monoclinic Sc₄BiAsTe₂ (space group P2/m, monoclinic) by r2SCAN meta-GGA => reflectivity at 450 nm 35 %, reflectivity at 550 nm 34 %, reflectivity at 633 nm 35 %, reflectivity at 650 nm 35 %
tetragonal Zr₂TiPd (space group P4/mmm, tetragonal) by r2SCAN meta-GGA => reflectivity at 450 nm 47 %, reflectivity at 550 nm 60 %, reflectivity at 633 nm 62 %, reflectivity at 650 nm 62 %
HfFe4Cu (space group F-43m) by r2SCAN meta-GGA => reflectivity at 450 nm 51 %, reflectivity at 550 nm 60 %, reflectivity at 633 nm 60 %, reflectivity at 650 nm 61 %
rhombohedral Ba₂PdGaAl₆ (space group R3̄m, rhombohedral) by r2SCAN meta-GGA => reflectivity at 450 nm 63 %, reflectivity at 550 nm 60 %, reflectivity at 633 nm 55 %, reflectivity at 650 nm 54 %
orthorhombic CaRhGe₂ (space group Cmcm, orthorhombic) by r2SCAN meta-GGA => reflectivity at 450 nm 40 %, reflectivity at 550 nm 40 %, reflectivity at 633 nm 48 %, reflectivity at 650 nm 50 %
orthorhombic Sc₅HfAu₆ (space group Immm, orthorhombic) by r2SCAN meta-GGA => reflectivity at 450 nm 30 %, reflectivity at 550 nm 33 %, reflectivity at 633 nm 45 %, reflectivity at 650 nm 46 %
monoclinic Rh₂GeAs (space group P2₁/m, monoclinic) by r2SCAN meta-GGA => reflectivity at 450 nm 48 %, reflectivity at 550 nm 54 %, reflectivity at 633 nm 52 %, reflectivity at 650 nm 51 %
tetragonal MoNi₉Ga₂ (space group P4/mmm, tetragonal) by r2SCAN meta-GGA => reflectivity at 450 nm 63 %, reflectivity at 550 nm 65 %, reflectivity at 633 nm 66 %, reflectivity at 650 nm 67 %